DFT results

Co₄Sb₄SeS₃ (R3)
functional: SevenNet-0 (machine-learned potential)
elastic constant C44: 38.49 GPa
Poisson's ratio (Hill average): 0.339
longitudinal speed of sound in a polycrystal: 4.617 km/s
transverse speed of sound in a polycrystal: 2.281 km/s
elastic Debye temperature: 296.0 K

BaTi2PbO6 (P4/mmm)
functional: DFT-r2SCAN
formation energy: -3.01 eV per atom

MoW3SSe7 (Cm)
functional: r2SCAN+D3(BJ)
mean distance from the Mo site to its 6 nearest neighbours: 2.525 Å

HgI (I4/mmm)
functional: PBEsol+D3(BJ)
calculated smallest direct gap: 2.045 eV